We ran r2SCAN meta-GGA on FeY3Sr [No. 221] and found that its reflectance dip wavelength is 520 nm and its dip reflectivity R_dip is 46 %. We ran r2SCAN meta-GGA on Al3AgSr2 [No. 8] and found that its reflectance dip wavelength is 690 nm and its dip reflectivity R_dip is 52 %. We ran r2SCAN+rVV10 on ScSe3 [Cmcm] and found that its reflectance dip wavelength is 530 nm and its dip reflectivity R_dip is 35 %. We ran r2SCAN meta-GGA on AlZnIrLa [No. 160] and found that its reflectance dip wavelength is 520 nm and its dip reflectivity R_dip is 45 %. We ran r2SCAN meta-GGA on MnCu2Sb [No. 123] and found that its reflectance dip wavelength is 660 nm and its dip reflectivity R_dip is 55 %. When Ca4Pt2Au [R-3m] is calculated with r2SCAN meta-GGA, the reflectance dip wavelength is 580 nm and the dip reflectivity R_dip is 41 %. We ran r2SCAN meta-GGA on CuRhNbTa [No. 47] and found that its reflectance dip wavelength is 420 nm and its dip reflectivity R_dip is 48 %. When Cu5AgAl2 [Pbam] is calculated with r2SCAN meta-GGA, the reflectance dip wavelength is 560 nm and the dip reflectivity R_dip is 42 %. We ran r2SCAN meta-GGA on Zn8Y3 [No. 71] and found that its reflectance dip wavelength is 460 nm and its dip reflectivity R_dip is 36 %. We ran r2SCAN meta-GGA on Ti2TaZn [P4/mmm] and found that its reflectance dip wavelength is 450 nm and its dip reflectivity R_dip is 52 %. When AgSn2GeTe4 [P2/m] is calculated with r2SCAN+rVV10, the reflectance dip wavelength is 580 nm and the dip reflectivity R_dip is 60 %. We ran r2SCAN+rVV10 on RhPtSe4 [No. 10] and found that its reflectance dip wavelength is 720 nm and its dip reflectivity R_dip is 47 %.